Computed values

* Y2CuSi in P21/m: r²SCAN elastic modulus c$_{11}$ 139 GPa, elastic modulus c$_{12}$ 48.2 GPa, elastic modulus c$_{13}$ 49.3 GPa, elastic modulus c$_{22}$ 151 GPa, elastic modulus c$_{23}$ 58.2 GPa, elastic modulus c$_{33}$ 117 GPa
* strontium yttrium palladium oxide (SrY$_{2}$PdO$_{6}$) in P2$_{1}$/c, no. 14: r²SCAN elastic modulus c$_{44}$ 54.2 GPa, elastic modulus c$_{55}$ 64.5 GPa, elastic modulus c$_{66}$ 46.7 GPa, elastic modulus c$_{15}$ 0.0 GPa, elastic modulus c$_{25}$ 1.0 GPa, elastic modulus c$_{35}$ -10.4 GPa